[HSE06] zinc tin sulfide ZnSnS₃ in #161, neutral vacant Zn site (Va_Zn), supercell of 30 atoms (remark: doubtful): calculated widest gap near the Fermi level = 0.623 eV, net spin moment of the cell = 1.997 μB, largest spin moment on one atom = 0.226 μB
[GGA-PBEsol] PbGeO3 in R-3c, neutral Pb-on-Ge antisite, 40-atom cell (remark: doubtful): calculated widest gap near the Fermi level = 0.256 eV; vs lab value: PbGeO3 (phase not stated): optical gap 3.94 eV (powder, nanostructure, flower-like microstructures of nanorods 100-300 nm wide, optical absorption edge)
[GGA-PBE] Si₄C₂SnGe in #6: calculated widest gap near the Fermi level = 0.237 eV, calculated gap between filled and empty levels = 0.237 eV
[r2SCAN0] Ba2HfZrO6 in P4/mmm: calculated widest gap near the Fermi level = 6.011 eV, calculated gap between filled and empty levels = 6.011 eV
[HSE03] ordered BeSe₀.₇₅S₀.₂₅ in #215, Br-for-S substitution (Br_S), on 1 of 4 sublattice sites: calculated widest gap near the Fermi level = 3.171 eV, calculated gap between filled and empty levels = 0.000 eV
[r2SCAN+D3(BJ)] ordered AlSe₀.₇₅S₀.₂₅ in #156: calculated widest gap near the Fermi level = 1.513 eV, calculated gap between filled and empty levels = 1.513 eV
[r²SCAN] Ga₂BP₃ in #9: calculated widest gap near the Fermi level = 1.309 eV, calculated gap between filled and empty levels = 1.309 eV
[GGA-PBE] HfSiN₂O in #4, Bi-for-Si substitution (Bi_Si), on 1 of 6 sublattice sites: calculated widest gap near the Fermi level = 2.032 eV, calculated gap between filled and empty levels = 0.195 eV